{"formula": "orthorhombic WMoIrRh", "sg": "#47", "case": "neutral V_Ir defect, 32-atom host supercell, chemical potentials taken from the elemental phases", "xc": "PET-OMat-S (machine-learned potential)", "energy of formation [eV]": 3.69}
{"formula": "rhombohedral Li2CaMgBr6", "sg": "#146", "xc": "hybrid DFT (HSE06)", "harmonic mean of the directional hole effective masses [m_e]": 0.964}
{"formula": "CoNi2", "sg": "Immm", "case": "neutral Co vacancy, 27-atom cell, Ni-rich", "xc": "DFT (r2SCAN)", "energy of formation [eV]": 1.91}
{"formula": "ZrTiSn", "case": "(001) film, about 8 Å thick (on the ordered crystal's own axes)", "xc": "PBEsol+DMFT", "maximum long-time d-shell magnetic moment in the paramagnetic phase [μ_B]": 0.435, "largest instantaneous d-electron local moment [μ_B]": 1.682, "QP mass enhancement": 1.246}
{"formula": "trigonal Zn2SnGeW2O12", "sg": "#147", "xc": "DFT (r2SCAN)", "electron effective mass [m_e]": 1.31}
{"formula": "monoclinic Ca2Pd2Au3(110) slab", "sg": "#12", "case": "t_film = 12.0 Å", "xc": "vdW-DF3-opt1", "D(E) averaged from about 0.2 eV below to about 0.2 eV above EF [states/eV per atom]": 0.335}
{"formula": "orthorhombic Ag2TeSe4", "sg": "#55", "case": "Nb_Te defect, sublattice concentration 1/4", "xc": "hybrid DFT (HSE06)", "D(E) averaged from about 0.4 eV below to about 0.4 eV above EF [states/eV per atom]": 0.403}
{"formula": "monoclinic InAl3P3Sb", "sg": "#6", "xc": "DFT (r2SCAN)", "bulk modulus B0 [GPa]": 73}
{"formula": "tetragonal TaNb4Mo5", "sg": "#123", "case": "neutral Ta_Mo defect (site 3 of 3), 40-atom host supercell", "xc": "DFT (r2SCAN)", "average nearest-neighbor outward relaxation at the defect site [Å]": 0.028, "maximum host-atom displacement [Å]": 0.029}
{"formula": "tetragonal V3Fe2", "sg": "#123", "xc": "DFT (PBEsol)", "elastic stiffness coefficient c33 [GPa]": 328.4, "elastic stiffness coefficient c44 [GPa]": 69.82, "maximum local spin moment [μ_B]": 0.916, "isotropic Poisson ratio (VRH)": 0.366, "longitudinal acoustic velocity (polycrystalline average) [km/s]": 6.540, "transverse elastic wave velocity in the polycrystal [km/s]": 3.003}
{"formula": "ZrTiFe2", "sg": "P4/mmm", "xc": "DFT-LDA", "remark": "doubtful", "D(E) averaged from about 0.4 eV below to about 0.4 eV above EF [states/eV per atom]": 0.685}
{"formula": "Ba3Sr3Mg2", "sg": "Immm", "xc": "PET-OMAD-S (machine-learned potential)", "cell volume per atom [Å3/atom]": 46.5}